Mg3ZnS4 in Pmn2_1 by DFT-r2SCAN → formation energy -1.48 eV/atom
Y5As6 in R-3m, without spin polarization by DFT-r2SCAN → formation energy -1.47 eV/atom
K8Na3GaAl4F24 in Pm-3m by DFT-r2SCAN → formation energy -3.37 eV/atom
Pd4Ag3Hg in P4/mmm by DFT-r2SCAN → formation energy -0.12 eV/atom
MoSiN3H in R3m by r2SCAN+D4 → formation energy -0.92 eV/atom
Ti2NbN4 in Cmmm by DFT-PBEsol → formation energy -1.31 eV/atom
K2Sr2Mg5TiSnSb6TeO30 in P3 by DFT-r2SCAN → formation energy -2.20 eV/atom
HgZn11Ga4S16Cl4 in P-4 by r2SCAN+rVV10 → formation energy -0.95 eV/atom
Sc3Re2Si3 in Cmcm by DFT-r2SCAN → formation energy -0.66 eV/atom
TmAgSi in P-62m by DFT-r2SCAN → formation energy -0.64 eV/atom
TeO2 in P2 by DFT-PBEsol → formation energy -1.03 eV/atom [measured: TeO2 (P41212): formation enthalpy -77.1 kcal/mol (298 K)]
Os3Ir7Al11 in Cmmm by DFT-r2SCAN → formation energy -0.91 eV/atom